{"formula": "RbCa(NH2)3", "sg": "C2/c", "xc": "r2SCAN", "Ca NQCC (absolute value) [MHz]": 2.92, "highest-frequency Ca NQR line [MHz]": 0.616}
{"formula": "NpOI", "sg": "P4/nmm", "xc": "r2SCAN+rVV10", "I NQCC (absolute value) [MHz]": 62.4, "highest-frequency I NQR line [MHz]": 18.5}
{"formula": "Na2Mn(SO4)2", "sg": "C2/c", "xc": "r2SCAN+U", "Mn NQCC (absolute value) [MHz]": 31.5, "highest-frequency Mn NQR line [MHz]": 9.46, "principal component of the electric field gradient at the sulfur site [×10²¹ V/m²]": -0.51, "η_Q(S)": 0.29, "S NQCC (absolute value) [MHz]": 0.848, "highest-frequency S NQR line [MHz]": 0.430}
{"formula": "KTlTaBr6", "sg": "P-31c", "xc": "r2SCAN+rVV10", "Br NQCC (absolute value) [MHz]": 142, "highest-frequency Br NQR line [MHz]": 75.4}
{"formula": "BGO (Bi4Ge3O12)", "xc": "r2SCAN", "Ge NQCC (absolute value) [MHz]": 11.8, "highest-frequency Ge NQR line [MHz]": 1.96, "principal component of the electric field gradient at the oxygen site [×10²¹ V/m²]": 9.43, "η_Q(O)": 0.74, "O NQCC (absolute value) [MHz]": 5.84, "highest-frequency O NQR line [MHz]": 1.61}
{"formula": "TaVP", "sg": "P-62m", "xc": "r2SCAN", "V NQCC (absolute value) [MHz]": 1.51, "highest-frequency V NQR line [MHz]": 0.317}
{"formula": "CaMgPd2", "sg": "P4/mmm", "xc": "r2SCAN", "Mg NQCC (absolute value) [MHz]": 0.623, "highest-frequency Mg NQR line [MHz]": 0.187, "principal component of the electric field gradient at the palladium site [×10²¹ V/m²]": 6.66, "η_Q(Pd)": 0.72, "Pd NQCC (absolute value) [MHz]": 106, "highest-frequency Pd NQR line [MHz]": 29.5}
{"formula": "Ba2Sr4Sb3O2", "sg": "I4/mmm", "xc": "r2SCAN+rVV10", "Sr NQCC (absolute value) [MHz]": 57.9, "highest-frequency Sr NQR line [MHz]": 9.60, "principal component of the electric field gradient at the oxygen site [×10²¹ V/m²]": -0.82, "η_Q(O)": 0.00, "O NQCC (absolute value) [MHz]": 0.508, "highest-frequency O NQR line [MHz]": 0.152}
{"formula": "LaMo3(BO3)4", "sg": "R32", "xc": "r2SCAN+U", "Mo NQCC (absolute value) [MHz]": 1.04, "highest-frequency Mo NQR line [MHz]": 0.302}
{"formula": "Rb2NaHoF6", "sg": "I4/m", "xc": "r2SCAN", "Na NQCC (absolute value) [MHz]": 0.116, "highest-frequency Na NQR line [MHz]": 0.058}
{"formula": "K3MgV2F9", "sg": "P-3m1", "xc": "r2SCAN+U", "V NQCC (absolute value) [MHz]": 0.064, "highest-frequency V NQR line [MHz]": 0.014}
{"formula": "CoPd2S2", "sg": "Ibam", "xc": "r2SCAN", "S NQCC (absolute value) [MHz]": 5.64, "highest-frequency S NQR line [MHz]": 2.83}